gaseous AlH(NH2)2, name: diamidohydridoaluminium by CCSD(T)//ωB97X-D3(BJ) -> first vertical ionization energy 9.57 eV
gaseous SFBr, name: bromofluorosulfur by ωB97M-V//ωB97X-D3(BJ) (remark: not checked against measurements) -> first vertical ionization energy 9.64 eV, vertical first electron affinity 0.20 eV, adiabatic electron affinity E$_{ea}$ 1.86 eV, VDE of the anion 3.67 eV
gaseous ZnCl(StBu), name: (tert-butanethiolato)chlorozinc by r2SCAN-D4//ωB97X-D3(BJ) (remark: not checked against measurements) -> first vertical ionization energy 8.78 eV, adiabatic ionisation potential (AIP) 8.66 eV, adiabatic electron affinity E$_{ea}$ 0.91 eV, VDE of the anion 2.04 eV
gaseous Hf(OiPr), name: isopropoxohafnium by CCSD(T)//ωB97X-D3(BJ) (remark: not checked against measurements) -> first vertical ionization energy 6.16 eV, adiabatic ionisation potential (AIP) 5.92 eV
gaseous Ta(OH)4, name: tetrahydroxotantalum by r2SCAN-D4//ωB97X-D3(BJ) (remark: not checked against measurements) -> first vertical ionization energy 6.80 eV, adiabatic ionisation potential (AIP) 5.20 eV, adiabatic electron affinity E$_{ea}$ 0.51 eV, VDE of the anion 1.13 eV
gaseous SnH3(NiPr2), name: (diisopropylamido)trihydridotin by ωB97M-V//ωB97X-D3(BJ) (remark: not checked against measurements) -> first vertical ionization energy 7.59 eV, adiabatic ionisation potential (AIP) 7.13 eV
gaseous RhO(OH), name: hydroxooxorhodium by ωB97M-V//ωB97X-D3(BJ) (remark: not checked against measurements) -> first vertical ionization energy 9.54 eV, adiabatic ionisation potential (AIP) 9.41 eV, vertical first electron affinity 1.94 eV, adiabatic electron affinity E$_{ea}$ 2.34 eV, VDE of the anion 2.64 eV
gaseous Y(SH), name: (sulfanyl)yttrium by ωB97M-V//ωB97X-D3(BJ) (remark: not checked against measurements) -> first vertical ionization energy 6.41 eV, adiabatic ionisation potential (AIP) 6.39 eV, vertical first electron affinity 0.39 eV, adiabatic electron affinity E$_{ea}$ 0.48 eV, VDE of the anion 0.50 eV
gaseous TeI2, name: tellurium diiodide by CCSD(T)//ωB97X-D3(BJ) (remark: not checked against measurements) -> first vertical ionization energy 8.12 eV, adiabatic ionisation potential (AIP) 8.19 eV, adiabatic electron affinity E$_{ea}$ 2.58 eV
gaseous SeH(NHMe), name: hydrido(methylamido)selenium by ωB97M-V//ωB97X-D3(BJ) (remark: not checked against measurements) -> first vertical ionization energy 9.08 eV, adiabatic ionisation potential (AIP) 8.01 eV, EA (adiabatic, anion made up of loosely associated fragments) 0.36 eV, vertical detachment energy of the anion (weakly bound fragments) 2.52 eV
gaseous NBr, name: nitrogen monobromide by r2SCAN-D4//ωB97X-D3(BJ) (remark: not checked against measurements) -> first vertical ionization energy 10.74 eV, adiabatic ionisation potential (AIP) 10.62 eV, vertical first electron affinity 0.60 eV, EA (adiabatic, anion made up of loosely associated fragments) 1.15 eV, vertical detachment energy of the anion (weakly bound fragments) 3.33 eV
gaseous Zr(NEtMe), name: (ethylmethylamido)zirconium by CCSD(T)//ωB97X-D3(BJ) (remark: not checked against measurements; a ground state's spin is unsure) -> first vertical ionization energy 5.89 eV, adiabatic ionization energy (AIE) including structural rearrangement of the cation 5.78 eV, vertical first electron affinity 0.28 eV, adiabatic electron affinity E$_{ea}$ 0.42 eV
gaseous CF3CH=CF2, name: 1,1,3,3,3-pentafluoropropene by CCSD(T)//ωB97X-D3(BJ) -> first vertical ionization energy 11.36 eV, adiabatic ionisation potential (AIP) 10.78 eV, adiabatic electron affinity E$_{ea}$ -0.03 eV
gaseous GeH(OMe), name: hydrido(methoxo)germanium by r2SCAN-D4//ωB97X-D3(BJ) (remark: not checked against measurements) -> first vertical ionization energy 9.17 eV, adiabatic ionisation potential (AIP) 8.60 eV, vertical first electron affinity 0.56 eV, adiabatic electron affinity E$_{ea}$ 0.78 eV, VDE of the anion 0.91 eV
gaseous MeNH2, name: methylamine by r2SCAN-D4//ωB97X-D3(BJ) (remark: this method's mean absolute error is over its lab check's limit) -> first vertical ionization energy 9.43 eV
gaseous ScBr, name: scandium monobromide by ωB97M-V//ωB97X-D3(BJ) (remark: not checked against measurements; a ground state's spin is unsure) -> first vertical ionization energy 6.42 eV, adiabatic ionisation potential (AIP) 6.37 eV, vertical first electron affinity 1.19 eV, adiabatic electron affinity E$_{ea}$ 1.25 eV